Simulation summary

the reaction Ru(acac)2(CO)2* → Ru(acac)2(CO)* + CO* on Ru(0001) precovered with 5.7 NH per nm² (1.59 nm² cell, acac: acetylacetonate) was studied in harmonic transition-state theory on RPBE//rev-vdW-DF2 (remark: may be too fast, as any rise to the separated fragments isn't counted; the reactant is unbound in this method, so this means little), where its log10 k_fwd (s⁻¹) at 200 °C equals 10.6, its log10 k_fwd (s⁻¹) at 300 °C equals 10.9 and its log10 k_fwd (s⁻¹) at 400 °C equals 11.1.

the reaction OH* → H* + O* on Mo(110) precovered with 10.7 O per nm² (1.12 nm² cell) was studied in harmonic transition-state theory on RPBE//rev-vdW-DF2 (remark: the layer has a lower arrangement that the search missed), where its log10 k_fwd (s⁻¹) at 200 °C equals 2.4, its log10 k_fwd (s⁻¹) at 300 °C equals 4.3 and its log10 k_fwd (s⁻¹) at 400 °C equals 5.6.

Within harmonic transition-state theory on r2SCAN+rVV10//rev-vdW-DF2, the surface reaction CH(a) → C(a) + H(a) on the Rh(211) facet (remark: the same calculation in rev-vdW-DF2 missed its lab check on barriers; the slab's lower magnetic state isn't used) is found to have a log10 k_fwd (s⁻¹) at 200 °C of 6.8, a log10 k_fwd (s⁻¹) at 300 °C of 7.9, a log10 k_fwd (s⁻¹) at 400 °C of 8.7 and a log₁₀(k_−1/s⁻¹), reverse step, per site with θ = 1 for each reacting adsorbate, T = 300 °C of 4.9.